First-principles data

crystal	system	theory	remark	result
amorphous oxide of In and Zn in the atomic ratio 1:1	O atom (bonded to 1 In and 3 Zn; 3.12 Å from the defect) at an O vacancy holding one H (charge +1; as H on metal; the missing O was bonded to 1 In and 2 Zn; nearest metals Zn at 1.8 Å, Zn at 1.9 Å, In at 2.4 Å, In at 3.4 Å and Zn at 3.5 Å)	r²SCAN	not checked against measurements; a learned potential made the glass; without the cell's charged background, about 0.2 eV higher per unit of positive charge; with the core hole its sign may differ	O 1s binding energy shift without final-state effects, relative to the O average in the defect-free film -0.27 eV; initial-state chemical shift of the O 1s XPS binding energy from the same atom's defect-free value 0.09 eV
amorphous In-Ga-Zn-O (In:Ga:Zn = 5:1:3)	O atom (bonded to 2 In and 1 Zn; to 2 In and 2 Zn without the defect; 2.89 Å from the defect) at an O vacancy holding two H (charge 0; as two H on metals; the missing O was bonded to 2 In and 2 Zn; nearest metals In at 2.1 Å, Zn at 2.3 Å, In at 2.4 Å, Zn at 2.6 Å and Zn at 3.7 Å)	r²SCAN	not checked against measurements; a learned potential made the glass; with the core hole its sign may differ	O 1s binding energy shift without final-state effects, relative to the O average in the defect-free film -0.27 eV; initial-state chemical shift of the O 1s XPS binding energy from the same atom's defect-free value -0.20 eV
amorphous In-Ga-Zn-O (In:Ga:Zn = 2:3:1)	O atom (bonded to 1 In and 3 Ga; 2.90 Å from the defect) at an O vacancy with one H 2.9 Å away (charge -1; as H on metal; the missing O was bonded to 1 In and 2 Ga; the metals nearest to the vacant site are Ga at 1.4 Å, Ga at 1.6 Å, In at 2.2 Å, Ga at 2.8 Å and Ga at 3.5 Å)	r²SCAN	not checked against measurements; a learned potential made the glass; metals trap two of the electrons, and in HSE06 such forms are almost never as stable as charge +1; without the cell's charged background, about 0.2 eV higher per unit of positive charge; with the core hole its sign may differ	O 1s binding energy shift without final-state effects, relative to the O average in the defect-free film 0.68 eV; initial-state chemical shift of the O 1s XPS binding energy from the same atom's defect-free value 0.05 eV
amorphous oxide of In and Zn in the atomic ratio 5:1	O atom (bonded to 2 In and 2 Zn; to 1 In and 2 Zn without the defect; 3.96 Å from the defect) at an O vacancy holding one H (charge +1; as H on metal; the missing O was bonded to 4 In; nearest metals In at 2.0 Å, In at 2.3 Å, In at 2.5 Å, In at 2.9 Å and Zn at 3.4 Å)	r²SCAN	not checked against measurements; a learned potential made the glass; without the cell's charged background, about 0.2 eV higher per unit of positive charge; with the core hole its sign may differ	O 1s binding energy shift without final-state effects, relative to the O average in the defect-free film -0.15 eV; initial-state chemical shift of the O 1s XPS binding energy from the same atom's defect-free value 0.35 eV
amorphous In-Ga-Zn oxide (In:Ga:Zn = 10:1:1)	O atom (bonded to 2 In and 1 Zn; 3.07 Å from the defect) at interstitial H (charge -1; as H on metal; nearest metals In at 1.9 Å, In at 2.2 Å, Ga at 2.9 Å, Zn at 2.9 Å and In at 3.1 Å)	r²SCAN	not checked against measurements; a learned potential made the glass; usually not the lowest form at this charge; without the cell's charged background, about 0.2 eV higher per unit of positive charge; with the core hole its sign may differ	O 1s binding energy shift without final-state effects, relative to the O average in the defect-free film -0.18 eV; initial-state chemical shift of the O 1s XPS binding energy from the same atom's defect-free value 0.07 eV
amorphous oxide of Ga and Zn in the atomic ratio 1:1	O atom (bonded to 1 Ga and 3 Zn; 2.96 Å from the defect) at an O vacancy with one H 4.0 Å away (charge -1; as H on metal; the missing O was bonded to 2 Ga and 2 Zn; the metals nearest to the vacant site are Ga at 1.3 Å, Zn at 1.8 Å, Zn at 2.1 Å, Zn at 3.2 Å and Zn at 3.4 Å)	r²SCAN	not checked against measurements; a learned potential made the glass; metals trap two of the electrons; without the cell's charged background, about 0.2 eV higher per unit of positive charge; with the core hole its sign may differ	O 1s binding energy shift without final-state effects, relative to the O average in the defect-free film 0.32 eV; initial-state chemical shift of the O 1s XPS binding energy from the same atom's defect-free value -0.04 eV
amorphous In-Ga-Zn-O (In:Ga:Zn = 1:4:1)	O atom (bonded to 1 In and 3 Ga; 2.81 Å from the defect) at interstitial H (charge -1; as H on metal; nearest metals Ga at 1.6 Å, Ga at 2.1 Å, In at 3.1 Å, Ga at 3.3 Å and Ga at 3.4 Å)	r²SCAN	not checked against measurements; a learned potential made the glass; usually not the lowest form at this charge; includes a lasting rearrangement of the glass; without the cell's charged background, about 0.2 eV higher per unit of positive charge; with the core hole its sign may differ	O 1s binding energy shift without final-state effects, relative to the O average in the defect-free film 0.11 eV; initial-state chemical shift of the O 1s XPS binding energy from the same atom's defect-free value -0.12 eV
amorphous Ga2O3	O atom (bonded to 3 Ga; 4.00 Å from the defect) (the higher in shift of 2 such) at interstitial H (charge -1; as a hydroxyl; nearest metals Ga at 2.4 Å, Ga at 2.6 Å, Ga at 3.0 Å, Ga at 3.4 Å and Ga at 3.4 Å)	r²SCAN	not checked against measurements; a learned potential made the glass; metals trap two of the electrons; includes a lasting rearrangement of the glass; without the cell's charged background, about 0.2 eV higher per unit of positive charge; with the core hole its sign may differ	O 1s binding energy shift without final-state effects, relative to the O average in the defect-free film 0.73 eV; initial-state chemical shift of the O 1s XPS binding energy from the same atom's defect-free value 0.12 eV
amorphous In-Ga-Zn-O (In:Ga:Zn = 4:2:3)	O atom (bonded to 2 In and 1 Ga; 3.41 Å from the defect) at an O vacancy (charge +2; the missing O was bonded to 2 In, 1 Ga and 1 Zn; nearest metals In at 2.1 Å, Zn at 2.3 Å, Ga at 2.5 Å, In at 2.7 Å and In at 3.4 Å)	r²SCAN	not checked against measurements; a learned potential made the glass; without the cell's charged background, about 0.2 eV higher per unit of positive charge; with the core hole its sign may differ	O 1s binding energy shift without final-state effects, relative to the O average in the defect-free film 0.65 eV; initial-state chemical shift of the O 1s XPS binding energy from the same atom's defect-free value 0.46 eV
amorphous In-Ga-Zn-O (In:Ga:Zn = 5:1:6)	O atom (bonded to 3 In and 1 Ga; 2.86 Å from the defect) at an O vacancy holding two H (charge 0; as one H on metal and a hydroxyl; the missing O was bonded to 2 In and 1 Ga; nearest metals Ga at 1.9 Å, In at 2.3 Å, In at 2.5 Å, Zn at 3.2 Å and Zn at 3.8 Å)	r²SCAN	not checked against measurements; a learned potential made the glass; it may ionize in a larger cell; with the core hole its sign may differ	O 1s binding energy shift without final-state effects, relative to the O average in the defect-free film 0.14 eV; initial-state chemical shift of the O 1s XPS binding energy from the same atom's defect-free value 0.07 eV
amorphous In-Ga-Zn-O (In:Ga:Zn = 1:3:6)	O atom (bonded to 1 In, 1 Ga and 2 Zn; 3.54 Å from the defect) at interstitial H (charge -1; as a hydroxyl; nearest metals Ga at 2.5 Å, Zn at 2.5 Å, In at 3.0 Å, In at 3.0 Å and Ga at 3.0 Å)	r²SCAN	not checked against measurements; a learned potential made the glass; it may ionize in a larger cell; metals trap two of the electrons, and in HSE06 such forms are almost never as stable as charge +1; without the cell's charged background, about 0.2 eV higher per unit of positive charge; with the core hole its sign may differ	O 1s binding energy shift without final-state effects, relative to the O average in the defect-free film 0.17 eV; initial-state chemical shift of the O 1s XPS binding energy from the same atom's defect-free value 0.02 eV
amorphous oxide of Ga and Zn in the atomic ratio 1:2	O atom (bonded to 1 Ga and 2 Zn; 3.08 Å from the defect) at an O vacancy holding one H (charge +1; as H on metal; the missing O was bonded to 1 Ga and 3 Zn; nearest metals Zn at 1.8 Å, Zn at 1.9 Å, Zn at 2.8 Å, Ga at 3.0 Å and Zn at 3.2 Å)	r²SCAN	not checked against measurements; a learned potential made the glass; includes a lasting rearrangement of the glass; without the cell's charged background, about 0.2 eV higher per unit of positive charge; with the core hole its sign may differ	O 1s binding energy shift without final-state effects, relative to the O average in the defect-free film -0.64 eV; initial-state chemical shift of the O 1s XPS binding energy from the same atom's defect-free value -0.08 eV
amorphous oxide of In and Ga in the atomic ratio 1:2	O atom (bonded to 1 In and 2 Ga; 2.56 Å from the defect) at an O vacancy holding one H (charge -1; as H on metal; the missing O was bonded to 1 In and 2 Ga; nearest metals Ga at 1.7 Å, Ga at 1.9 Å, In at 2.2 Å, In at 3.2 Å and Ga at 3.5 Å)	r²SCAN	not checked against measurements; a learned potential made the glass; the structure isn't a minimum in HSE06; metals trap two of the electrons, and in HSE06 such forms are almost never as stable as charge +1; without the cell's charged background, about 0.2 eV higher per unit of positive charge; with the core hole its sign may differ	O 1s binding energy shift without final-state effects, relative to the O average in the defect-free film 0.06 eV; initial-state chemical shift of the O 1s XPS binding energy from the same atom's defect-free value -0.06 eV
amorphous oxide of Ga and Zn in the atomic ratio 2:1	O atom (neighbours Ga at 1.89 Å (which has 4 O), Ga at 1.95 Å (5 O), Zn at 2.08 Å (4 O), Ga at 2.09 Å (4 O); 3.67 Å from the defect) at an O vacancy holding two H (charge 0; as two H on metals; the missing O was bonded to 2 Ga and 2 Zn; nearest metals Zn at 1.7 Å, Ga at 2.0 Å, Ga at 2.2 Å, Zn at 2.4 Å and Zn at 3.5 Å)	r²SCAN	not checked against measurements; a learned potential made the glass; with the core hole its sign may differ	O 1s binding energy shift without final-state effects, relative to the O average in the defect-free film 0.40 eV; initial-state chemical shift of the O 1s XPS binding energy from the same atom's defect-free value 0.54 eV
amorphous In-Ga-Zn-O (In:Ga:Zn = 3:2:1)	O atom (bonded to 3 In and 1 Zn; 3.58 Å from the defect) at an O vacancy (charge 0; the missing O was bonded to 1 In, 2 Ga and 1 Zn; nearest metals Ga at 1.8 Å, In at 1.8 Å, Zn at 2.5 Å, Ga at 2.5 Å and Ga at 3.5 Å)	r²SCAN	not checked against measurements; a learned potential made the glass; with the core hole its sign may differ	O 1s binding energy shift without final-state effects, relative to the O average in the defect-free film 0.28 eV; initial-state chemical shift of the O 1s XPS binding energy from the same atom's defect-free value 0.03 eV
amorphous In-Ga-Zn-O (In:Ga:Zn = 3:1:1)	O atom (bonded to 3 In and 1 Zn; 3.93 Å from the defect) at interstitial H (charge -1; as a hydroxyl; nearest metals Ga at 2.5 Å, In at 2.6 Å, In at 2.7 Å, Zn at 2.8 Å and In at 2.8 Å)	r²SCAN	not checked against measurements; a learned potential made the glass; it may ionize in a larger cell; metals trap two of the electrons, and in HSE06 such forms are almost never as stable as charge +1; without the cell's charged background, about 0.2 eV higher per unit of positive charge; with the core hole its sign may differ	O 1s binding energy shift without final-state effects, relative to the O average in the defect-free film 0.10 eV; initial-state chemical shift of the O 1s XPS binding energy from the same atom's defect-free value 0.24 eV
amorphous oxide of In and Ga in the atomic ratio 1:5	O atom (bonded to 3 Ga; 3.24 Å from the defect) at interstitial H (charge -1; as a hydroxyl; nearest metals Ga at 2.6 Å, Ga at 2.6 Å, Ga at 2.8 Å, Ga at 2.8 Å and In at 3.0 Å)	r²SCAN	not checked against measurements; a learned potential made the glass; the structure isn't a minimum in HSE06; metals trap two of the electrons, and in HSE06 such forms are almost never as stable as charge +1; includes a lasting rearrangement of the glass; without the cell's charged background, about 0.2 eV higher per unit of positive charge; with the core hole its sign may differ	O 1s binding energy shift without final-state effects, relative to the O average in the defect-free film 0.26 eV; initial-state chemical shift of the O 1s XPS binding energy from the same atom's defect-free value 0.28 eV
amorphous Ga-Zn oxide (Ga:Zn = 5:1)	O atom (bonded to 3 Ga; 3.99 Å from the defect) at an O vacancy (charge 0; the missing O was bonded to 3 Ga and 1 Zn; nearest metals Ga at 1.6 Å, Ga at 1.8 Å, Ga at 2.1 Å, Zn at 2.7 Å and Ga at 3.5 Å)	r²SCAN	not checked against measurements; a learned potential made the glass; with the core hole its sign may differ	O 1s binding energy shift without final-state effects, relative to the O average in the defect-free film 0.26 eV; initial-state chemical shift of the O 1s XPS binding energy from the same atom's defect-free value 0.14 eV
amorphous oxide of In and Ga in the atomic ratio 1:1	O atom (bonded to 2 In and 1 Ga; to 2 In and 2 Ga without the defect; 1.69 Å from the defect) at an O vacancy (charge +2; the missing O was bonded to 2 In and 1 Ga; nearest metals In at 1.9 Å, In at 2.3 Å, Ga at 2.6 Å, Ga at 3.1 Å and In at 3.2 Å)	r²SCAN	not checked against measurements; a learned potential made the glass; without the cell's charged background, about 0.2 eV higher per unit of positive charge; with the core hole its sign may differ	O 1s binding energy shift without final-state effects, relative to the O average in the defect-free film -0.02 eV; initial-state chemical shift of the O 1s XPS binding energy from the same atom's defect-free value 0.03 eV
amorphous oxide of In and Ga in the atomic ratio 2:1	O atom (bonded to 3 In and 1 Ga; 2.97 Å from the defect) at an O vacancy (charge +2; the missing O was bonded to 2 In and 1 Ga; nearest metals Ga at 2.0 Å, In at 2.0 Å, In at 2.5 Å, In at 3.4 Å and In at 3.4 Å)	r²SCAN	not checked against measurements; a learned potential made the glass; without the cell's charged background, about 0.2 eV higher per unit of positive charge; with the core hole its sign may differ	O 1s binding energy shift without final-state effects, relative to the O average in the defect-free film 0.04 eV; initial-state chemical shift of the O 1s XPS binding energy from the same atom's defect-free value 0.08 eV
amorphous oxide of In and Zn in the atomic ratio 2:1	O atom (bonded to 1 In and 2 Zn; 3.65 Å from the defect) at an O vacancy (charge 0; the missing O was bonded to 3 In and 1 Zn; nearest metals Zn at 1.8 Å, In at 1.8 Å, In at 2.5 Å, In at 2.7 Å and Zn at 3.8 Å)	r²SCAN	not checked against measurements; a learned potential made the glass; with the core hole its sign may differ	O 1s binding energy shift without final-state effects, relative to the O average in the defect-free film -0.19 eV; initial-state chemical shift of the O 1s XPS binding energy from the same atom's defect-free value -0.24 eV
amorphous In-Ga-Zn-O (In:Ga:Zn = 1:2:1)	O atom (bonded to 2 In, 1 Ga and 1 Zn; 3.59 Å from the defect) at interstitial H (charge +1; as a hydroxyl; nearest metals Zn at 2.4 Å, Ga at 2.5 Å, In at 2.7 Å, Zn at 2.8 Å and Zn at 2.9 Å)	r²SCAN	not checked against measurements; a learned potential made the glass; without the cell's charged background, about 0.2 eV higher per unit of positive charge; with the core hole its sign may differ	O 1s binding energy shift without final-state effects, relative to the O average in the defect-free film 0.41 eV; initial-state chemical shift of the O 1s XPS binding energy from the same atom's defect-free value 0.04 eV
amorphous In2O3	O atom (bonded to 4 In; 2.65 Å from the defect) at interstitial H (charge -1; as H on metal; nearest metals In at 1.9 Å, In at 2.0 Å, In at 2.8 Å, In at 3.0 Å and In at 3.3 Å)	r²SCAN	not checked against measurements; a learned potential made the glass; usually not the lowest form at this charge; without the cell's charged background, about 0.2 eV higher per unit of positive charge; with the core hole its sign may differ	O 1s binding energy shift without final-state effects, relative to the O average in the defect-free film 0.37 eV; initial-state chemical shift of the O 1s XPS binding energy from the same atom's defect-free value 0.03 eV
amorphous InGaZnO4	O atom (bonded to 2 Ga and 1 Zn; 3.41 Å from the defect) at an O vacancy with one H 3.5 Å away (charge -1; as H on metal; the missing O was bonded to 3 In and 1 Zn; the metals nearest to the vacant site are Zn at 1.5 Å, Zn at 1.7 Å, Zn at 1.8 Å, Zn at 2.4 Å and Zn at 3.2 Å)	r²SCAN	not checked against measurements; a learned potential made the glass; metals trap two of the electrons, and in HSE06 such forms are almost never as stable as charge +1; includes a lasting rearrangement of the glass; without the cell's charged background, about 0.2 eV higher per unit of positive charge; with the core hole its sign may differ	O 1s binding energy shift without final-state effects, relative to the O average in the defect-free film -0.53 eV; initial-state chemical shift of the O 1s XPS binding energy from the same atom's defect-free value 0.06 eV
amorphous In-Ga-Zn oxide (In:Ga:Zn = 1:1:4)	O atom (neighbours Zn at 1.96 Å (which has 4 O), Zn at 2.00 Å (4 O), In at 2.13 Å (5 O), In at 2.19 Å (5 O)), defect-free, quenched sample 5	r²SCAN	not checked against measurements; a learned potential made the glass	O 1s binding energy shift without final-state effects, relative to the O average in the defect-free film -0.14 eV
amorphous oxide of In and Zn in the atomic ratio 1:5	O atom (of a hydroxyl; neighbours Zn at 1.97 Å (which has 4 O), Zn at 2.09 Å (4 O), Zn at 2.22 Å (5 O); H at 0.993 Å; 0.99 Å from the defect) at interstitial H (charge +1; as a hydroxyl; nearest metals Zn at 2.3 Å, Zn at 2.4 Å, Zn at 2.5 Å, Zn at 2.5 Å and Zn at 2.8 Å)	r²SCAN	not checked against measurements; a learned potential made the glass; without the cell's charged background, about 0.2 eV higher per unit of positive charge; with the core hole its sign may differ	O 1s binding energy shift without final-state effects, relative to the O average in the defect-free film 0.84 eV; initial-state chemical shift of the O 1s XPS binding energy from the same atom's defect-free value 0.84 eV
amorphous In-Ga-Zn oxide (In:Ga:Zn = 2:1:3)	O atom (bonded to 1 In and 3 Zn; 2.91 Å from the defect) at an O vacancy holding one H (charge +1; as H on metal; the missing O was bonded to 3 In and 1 Zn; nearest metals In at 2.0 Å, Zn at 2.3 Å, In at 2.4 Å, In at 2.5 Å and Zn at 2.8 Å)	r²SCAN	not checked against measurements; a learned potential made the glass; without the cell's charged background, about 0.2 eV higher per unit of positive charge; with the core hole its sign may differ	O 1s binding energy shift without final-state effects, relative to the O average in the defect-free film -0.26 eV; initial-state chemical shift of the O 1s XPS binding energy from the same atom's defect-free value 0.25 eV
amorphous In-Ga-Zn oxide (In:Ga:Zn = 2:1:1)	O atom (bonded to 3 In and 1 Ga; 3.68 Å from the defect) at an O vacancy holding one H (charge -1; as H on metal; the missing O was bonded to 3 In and 1 Zn; nearest metals Zn at 1.7 Å, In at 1.9 Å, In at 2.0 Å, In at 2.4 Å and Ga at 3.7 Å)	r²SCAN	not checked against measurements; a learned potential made the glass; it may ionize in a larger cell; metals trap two of the electrons, and in HSE06 such forms are almost never as stable as charge +1; without the cell's charged background, about 0.2 eV higher per unit of positive charge; with the core hole its sign may differ	O 1s binding energy shift without final-state effects, relative to the O average in the defect-free film -0.42 eV; initial-state chemical shift of the O 1s XPS binding energy from the same atom's defect-free value -0.21 eV
amorphous oxide of Ga and Zn in the atomic ratio 1:5	O atom (neighbours Zn at 1.92 Å (which has 5 O), Zn at 1.94 Å (4 O), Ga at 1.95 Å (4 O), Zn at 2.02 Å (4 O); 3.64 Å from the defect) at interstitial H (charge -1; as H on metal; nearest metals Zn at 1.6 Å, Ga at 1.7 Å, Ga at 3.1 Å, Zn at 3.2 Å and Zn at 3.4 Å)	r²SCAN	not checked against measurements; a learned potential made the glass; usually not the lowest form at this charge; without the cell's charged background, about 0.2 eV higher per unit of positive charge; with the core hole its sign may differ	O 1s binding energy shift without final-state effects, relative to the O average in the defect-free film -0.23 eV; initial-state chemical shift of the O 1s XPS binding energy from the same atom's defect-free value -0.74 eV
amorphous oxide of In and Zn in the atomic ratio 1:2	O atom (bonded to 3 In and 1 Zn; 3.17 Å from the defect) at an O vacancy (charge 0; the missing O was bonded to 2 In and 2 Zn; nearest metals In at 1.5 Å, Zn at 1.9 Å, Zn at 2.4 Å, In at 2.5 Å and Zn at 2.9 Å)	r²SCAN	not checked against measurements; a learned potential made the glass; includes a lasting rearrangement of the glass; with the core hole its sign may differ	O 1s binding energy shift without final-state effects, relative to the O average in the defect-free film -0.39 eV; initial-state chemical shift of the O 1s XPS binding energy from the same atom's defect-free value 0.15 eV
amorphous In-Ga-Zn oxide (In:Ga:Zn = 3:1:2)	O atom (bonded to 3 In and 1 Zn; 3.06 Å from the defect) at interstitial H (charge -1; as H on metal; nearest metals Zn at 1.7 Å, In at 1.8 Å, In at 2.8 Å, In at 2.8 Å and Ga at 3.4 Å)	r²SCAN	not checked against measurements; a learned potential made the glass; usually not the lowest form at this charge; without the cell's charged background, about 0.2 eV higher per unit of positive charge; with the core hole its sign may differ	O 1s binding energy shift without final-state effects, relative to the O average in the defect-free film -0.22 eV; initial-state chemical shift of the O 1s XPS binding energy from the same atom's defect-free value -0.03 eV
amorphous In-Ga-Zn-O (In:Ga:Zn = 1:1:2)	O atom (bonded to 2 In and 1 Ga; 2.72 Å from the defect) at an O vacancy with one H 3.1 Å away (charge -1; as H on metal; the missing O was bonded to 2 Ga and 1 Zn; the metals nearest to the vacant site are In at 1.8 Å, Zn at 2.1 Å, Ga at 2.7 Å, In at 3.0 Å and Ga at 3.1 Å)	r²SCAN	not checked against measurements; a learned potential made the glass; it may ionize in a larger cell; metals trap two of the electrons, and in HSE06 such forms are almost never as stable as charge +1; without the cell's charged background, about 0.2 eV higher per unit of positive charge; with the core hole its sign may differ	O 1s binding energy shift without final-state effects, relative to the O average in the defect-free film -0.54 eV; initial-state chemical shift of the O 1s XPS binding energy from the same atom's defect-free value -0.28 eV